DFT results

crystal	system	theory	remark	mean bulk-based ionization potential (IP) of the top and bottom surfaces [eV]
isolated slab with 6 metal-atom layers built from bulk P42/nmc Hf₀.₅Zr₀.₅O₂ in the (001) orientation	indexing cell 3.6 × 3.6 × 5.2 Å, alternate-plane Hf/Zr order, substitution per face: 1 × (2 Cl for one O) per 26 Å²	one-shot HSE06 on r2SCAN+rVV10 orbitals and geometries	this method missed its lab check; it may have no barrier to the lower form; only metastable; the k-mesh can miss a band edge	9.99